Calculated properties

With PET-OMat-S (machine-learned potential), we obtain for Nb4Pb4BiSb3 (space group I4mm) a ΔEf of 0.21 eV atom⁻¹.
With HSE06+BSE, we obtain for PbAg2C2O6 (space group P-3) a lowest direct exciton binding energy of 0.818 eV, an E_opt (first bright exciton) of 3.588 eV and an index of refraction n at a wavelength of 589 nm accounting for electron-hole attraction of 2.011.
Calculations on SrMgLi2Ga2 (space group P-3m1) with PET-OMat-S (machine-learned potential) yield a VRH shear modulus G of 22.23 GPa, a Young's modulus (Voigt–Reuss–Hill average) of 53.57 GPa, a C11 of 66.56 GPa, a C12 of 14.20 GPa, a C13 of 14.91 GPa and a C33 of 52.75 GPa.
Calculations on Li4CrFe3O8 (space group P2/m) ((001) in-plane biaxial strain of -0.8%) with r²SCAN yield a cell volume per atom of 8.9 A^3/atom.
Calculations on LiAgScAlS4 (space group I-4) with DD-r2SCANH yield a calculated lowest direct bandgap of 4.349 eV.
Calculations on cubic K2SnCl6 (space group Fm-3m) (-2.25% uniaxial strain along [110], other dimensions held) with PET-MAD-S 1.6 (machine-learned potential) yield an E(ε) − E(0) of 1.497 meV atom⁻¹ and a uniaxial stress (tension positive) of -0.836 GPa.
Calculations on ScAu3O6 (space group P-1) with r²SCAN (remark: doubtful: two programs disagree under PBEsol) yield a ΔEf of -1.12 eV atom⁻¹.
Calculations on In4Ga2AlAs7 (space group C2) (-1.6% biaxial strain in the (001) plane) with GGA-PBEsol yield an E(ε) − E(0) of 4.774 meV atom⁻¹ and a mean in-plane normal stress in the tension-positive convention of -1.781 GPa.
Calculations on TiPt2Al (space group Fm-3m) with GGA-PBEsol (remark: without LO-TO splitting) yield an ω_max(Γ) of 269 cm⁻¹.
Calculations on Co2PdFe4 (space group I4mm) ((110) in-plane biaxial strain of -1.6%) with r²SCAN yield an out-of-plane strain normal to (110) of 1.303 %.
Calculations on GeH3F2NOS (space group P-1) (at 0.5 GPa) with rVV10 yield an electron effective mass of 1.03 m0.
With r2SCAN+rVV10, we obtain for HfRuCl6 (space group P-31m) (remark: doubtful) a hole conductivity effective mass (directional harmonic mean) of 8.525 m0.
Calculations on U2N2Te (space group P-3m1) with HSE03 yield a calculated band gap of 0.00 eV.
Calculations on MnFe14Si (space group Cmmm) (+0.75% uniaxial deformation along [100]) with r²SCAN yield a density of states N(E) averaged over approximately EF ± 0.4 eV of 0.688 states/eV per atom, a DOS spin polarization near EF of -7.12 % and a highest spin moment of any atom of 2.546 μ_B.
Calculations on Ag3Sn2 (space group C2/m) with WC (remark: doubtful: it includes the strain energy of another functional's geometry) yield a ΔEf of 0.07 eV atom⁻¹.
Calculations on K4CdAs2 (space group R-3m) with BLYP+D3(BJ) yield a calculated band gap of 0.79 eV.